Simulation summary

NiRu6Al in P4/mmm; WC; density of states within about 0.2 eV of the Fermi energy: 1.263 states/eV per atom
orthorhombic Nb₃W₂Mo₃ in Immm, biaxially strained by +2% in the (001) plane, cell otherwise fixed; HSE06; density of states within about 0.2 eV of the Fermi energy: 0.407 states/eV per atom; total energy per atom referenced to zero strain: 22.56 meV atom⁻¹; avg. in-plane stress (+ = tension): 10.59 GPa
monoclinic HfV₅ in P2/m, lattice fixed to that of TiV₅; HSE12s (remark: doubtful: it relaxed to a cell whose proportions differ from the given one's by over 8%); density of states within about 0.2 eV of the Fermi energy: 1.195 states/eV per atom
CrB-type scandium monosilicide in Cmcm, under biaxial strain of +2% in the (100) plane; WC; density of states within about 0.2 eV of the Fermi energy: 0.565 states/eV per atom; avg. Fermi velocity vF: 4.065 10⁵ m/s; total energy per atom referenced to zero strain: 9.695 meV atom⁻¹; avg. in-plane stress (+ = tension): 4.078 GPa
cubic TiNi₄Au in F4̄3m, at p = 7.5 GPa; optB88-vdW; density of states within about 0.2 eV of the Fermi energy: 0.645 states/eV per atom
CuAu-type NbIr, uniaxial strain ε = -2% along [001]; PBEsol; density of states within about 0.2 eV of the Fermi energy: 0.780 states/eV per atom; avg. Fermi velocity vF: 6.282 10⁵ m/s; applied uniaxial stress (σ > 0 for tension): -7.202 GPa
V in Fm-3m; SCAN; density of states within about 0.2 eV of the Fermi energy: 1.545 states/eV per atom; avg. Fermi velocity vF: 3.589 10⁵ m/s
trigonal Ce₂GeCl₂ in P3̄m1, at p = 2 GPa; r²SCAN+D3(BJ); density of states within about 0.2 eV of the Fermi energy: 3.418 states/eV per atom; spin polarization near the Fermi level: 93.61 %; largest single-site spin moment (m_max): 0.780 Bohr magnetons
tetragonal Sc₄ZrAg in P4/mmm; LDA; density of states within about 0.2 eV of the Fermi energy: 1.543 states/eV per atom
A15 V₃Co, under biaxial strain of +1% in the (110) plane; r²SCAN; density of states within about 0.2 eV of the Fermi energy: 0.657 states/eV per atom; total energy per atom referenced to zero strain: 3.069 meV atom⁻¹; avg. in-plane stress (+ = tension): 3.915 GPa
tetragonal Fe₃Au₂ in P4/mmm, lattice fixed to that of Fe₃Ni₂; r²SCAN; density of states within about 0.2 eV of the Fermi energy: 0.622 states/eV per atom; spin polarization near the Fermi level: -64.71 %; largest single-site spin moment (m_max): 2.826 Bohr magnetons
hexagonal GdPdSn in P6̄2m; r²SCAN; density of states within about 0.2 eV of the Fermi energy: 0.330 states/eV per atom; spin polarization near the Fermi level: 0.59 %; arithmetic mean of the Voigt and Reuss shear moduli: 47.82 GPa; Hill-averaged Young's modulus: 123.7 GPa; C11: 162.4 GPa; C12: 61.76 GPa
trigonal TaMo₂S₅Te in P3m1; HSE06+D3(BJ); density of states within about 0.2 eV of the Fermi energy: 0.195 states/eV per atom
orthorhombic ordered Sn₀.₄Ge₀.₃Si₀.₃ in Imm2, under biaxial strain of -4.5% in the (001) plane; LDA; density of states within about 0.2 eV of the Fermi energy: 0.111 states/eV per atom; total energy per atom referenced to zero strain: 39.69 meV atom⁻¹; avg. in-plane stress (+ = tension): -5.669 GPa
tetragonal MgAu₈ in I4/mmm; vdW-DF-cx; density of states within about 0.2 eV of the Fermi energy: 0.312 states/eV per atom
Re3Pt in Pm-3m; rMS-RPBEl; density of states within about 0.2 eV of the Fermi energy: 0.857 states/eV per atom; avg. Fermi velocity vF: 4.768 10⁵ m/s